At the r2SCAN+rVV10 level, NIBr (C2/m, No. 12) shows an I EFG Vzz of 170.02 10²¹ V/m², an EFG asymmetry parameter η at I of 0.05 and a highest ¹²⁷I NQR frequency of 848.1 MHz. At the PBEsol level, L12 Pt3Ge (Pm-3m) shows a ΔHf of -0.26 eV atom⁻¹. According to r2SCAN, VNiSn (P63/mmc) has an average volume per atom of 15.2 Å^3/atom. At the linear response in PBEsol level, Ti2Al3 (Fdd2, No. 43) shows a dimensionless e-ph coupling constant of 0.24.